When monoclinic hafnium nickel germanide HfNi3Ge2 [#12] is calculated with DFT-r2SCAN (remark: the magnetic order is undecided), the largest atomic moment is 0.22 μB, the magnetisation is 0.00 T, the size of the spin polarisation at Fermi level is 0.00 % and the lead of parallel spins over the best other order is -2 meV per magnetic atom.
We ran DFT-r2SCAN on tetragonal uranium ruthenium carbide U2RuC2 [#139] and found that its largest atomic moment is 0.88 μB, its magnetisation is 0.00 T and its size of the spin polarisation at Fermi level is 0.00 %.
We ran DFT-r2SCAN on trigonal Cr2Mn3Ga intermetallic [#164] and found that its largest atomic moment is 3.71 μB, its magnetisation is 0.64 T and its size of the spin polarisation at Fermi level is 19 %.
We ran DFT-r2SCAN on trigonal bismuth cobalt oxide BiCo2O6 [#162] (remark: the magnetic order is undecided) and found that its largest atomic moment is 0.43 μB, its magnetisation is 0.17 T, its size of the spin polarisation at Fermi level is 72 % and its lead of parallel spins over the best other order is 4 meV per magnetic atom.